DFT results

Formula & Symmetry & Theory & Result \\
\hline
CsNa(BF4)2 & R-3, no. 148 & r²SCAN with spin–orbit coupling & valence-band spin splitting 0.00 meV; α (VB spin splitting) 0.00 eV Å; conduction-band spin splitting 0.00 meV; conduction-band spin-splitting coefficient α 0.00 eV Å \\
ZrTiS4 & P-3m1, no. 164 & r²SCAN with spin–orbit coupling & valence-band spin splitting 0.00 meV; α (VB spin splitting) 0.00 eV Å; conduction-band spin splitting 0.00 meV; conduction-band spin-splitting coefficient α 0.00 eV Å \\
C12H8F2N2O2 & P-1, no. 2 & r²SCAN with spin–orbit coupling & valence-band spin splitting 0.00 meV; α (VB spin splitting) 0.00 eV Å; conduction-band spin splitting 0.00 meV; conduction-band spin-splitting coefficient α 0.00 eV Å \\
RbInI4 & R3c, no. 161 & r²SCAN with spin–orbit coupling & valence-band spin splitting 0.00 meV; conduction-band spin splitting 0.00 meV \\
BaSr3N2H2 & Cm & r²SCAN with spin–orbit coupling & valence-band spin splitting 34 meV; conduction-band spin splitting 0.00 meV; conduction-band spin-splitting coefficient α 0.05 eV Å \\
TlAlGeS3 & P2_1/m, no. 11 & r²SCAN with spin–orbit coupling & valence-band spin splitting 0.00 meV; α (VB spin splitting) 0.00 eV Å; conduction-band spin splitting 0.00 meV; conduction-band spin-splitting coefficient α 0.00 eV Å \\
Sn2SeS3 & Cm, no. 8 & r²SCAN with spin–orbit coupling & valence-band spin splitting 0.00 meV; α (VB spin splitting) 0.07 eV Å; conduction-band spin splitting 4 meV \\
C10H18O2 & C2, no. 5 & r²SCAN with spin–orbit coupling & valence-band spin splitting 0.00 meV; conduction-band spin splitting 0.00 meV \\
KTaCl6 & C2/c, no. 15 & r²SCAN with spin–orbit coupling & valence-band spin splitting 0.00 meV; α (VB spin splitting) 0.00 eV Å; conduction-band spin splitting 0.00 meV; conduction-band spin-splitting coefficient α 0.00 eV Å \\
Cs2NaTlBr6 & Fm-3m & r²SCAN with spin–orbit coupling & valence-band spin splitting 0.00 meV; α (VB spin splitting) 0.00 eV Å; conduction-band spin splitting 0.00 meV; conduction-band spin-splitting coefficient α 0.00 eV Å \\
K3GaTe3 & P21/c & r²SCAN with spin–orbit coupling & valence-band spin splitting 0.00 meV; α (VB spin splitting) 0.00 eV Å; conduction-band spin splitting 0.00 meV; conduction-band spin-splitting coefficient α 0.00 eV Å \\
K2ScGaBr6 & R-3, no. 148 & r²SCAN with spin–orbit coupling & valence-band spin splitting 0.00 meV; α (VB spin splitting) 0.00 eV Å; conduction-band spin splitting 0.00 meV; conduction-band spin-splitting coefficient α 0.00 eV Å \\
C16H22Br2N2 & P-1, no. 2 & r²SCAN with spin–orbit coupling & valence-band spin splitting 0.00 meV; α (VB spin splitting) 0.00 eV Å; conduction-band spin splitting 0.00 meV; conduction-band spin-splitting coefficient α 0.00 eV Å \\
BaICl & Pnma, no. 62 & r²SCAN with spin–orbit coupling & valence-band spin splitting 0.00 meV; α (VB spin splitting) 0.00 eV Å; conduction-band spin splitting 0.00 meV; conduction-band spin-splitting coefficient α 0.00 eV Å \\
Sr5(BO3)3Br & C222_1, no. 20 & r²SCAN with spin–orbit coupling & valence-band spin splitting 0.00 meV; conduction-band spin splitting 0.00 meV \\
BaSc2F8 & C2, no. 5 & r²SCAN with spin–orbit coupling & valence-band spin splitting 6 meV; conduction-band spin splitting 10 meV \\